First-principles data

Within rSCAN, Bi2InGaO6 (space group P-6m2) is found to have a formation enthalpy of -1.57 eV per atom.

Within PW91, cubic perovskite lanthanum aluminium oxide (-1.6% axial strain in the [111] direction) is found to have a strain energy per atom of 3.325 meV atom⁻¹ and a longitudinal stress in uniaxial tension (+) or compression (−) of -5.988 GPa.

Within DFT-PBE, SnGe$_9$Si$_6$ (space group P3m1) (-0.5% axial strain in the [0001] direction) is found to have a V/N of 23.1 Å³/atom.

W$_2$Zr$_3$Si$_3$ (space group P6$_3$/mcm) was studied in PET-OMat-S (machine-learned potential), where its V/N equals 17.1 Å³/atom.

Within GFN1-xTB (tight binding), Bi5SbTe6 (space group P3m1) is found to have an isotropic shear modulus μ (Hill approximation) of 21.46 GPa, an E$_{Hill}$ of 57.85 GPa, a C$_{11}$ of 99.32 GPa, a C$_{12}$ of 37.33 GPa, a C$_{13}$ of 54.56 GPa and a C$_{33}$ of 78.23 GPa.

PdCo$_2$RuSi$_8$ (space group P4/mmm) was studied in DFT-PBEsol, where its formation enthalpy equals -0.48 eV per atom.

Within PBE+U, VBaF$_7$ (space group P2$_1$/m) is found to have a maximum spin magnetic moment on a single atom of 0.000 μ_B.

MoWN$_2$ (space group Pmm2) (+1.5% [100] uniaxial strain, lateral dimensions fixed) was studied in SevenNet-0 (machine-learned potential), where its strain energy per atom equals 3.304 meV atom⁻¹ and its longitudinal stress in uniaxial tension (+) or compression (−) equals 6.651 GPa.

AlGaAsSb (space group R3m) (under biaxial strain of +3% in the (0001) plane, other dimensions fixed) was studied in DFT-PBEsol (remark: doubtful: the gap is so narrow that the bands may be inverted), where its electron effective mass equals 0.05 m0.

A two-dimensional (2D) nanosheet of BiSbS$_3$ (+6% in-plane biaxial strain) was studied in SCAN, where its electron effective mass equals 0.16 m0.

InGaSc2N4 (space group P3m1) was studied in DFT-PBEsol, where its computed minimum direct energy gap equals 1.518 eV.

Sn$_4$SiGe$_3$N$_8$ (space group P1) was studied in MACE-MPA-0 (machine-learned potential), where its V/N equals 16.5 Å³/atom.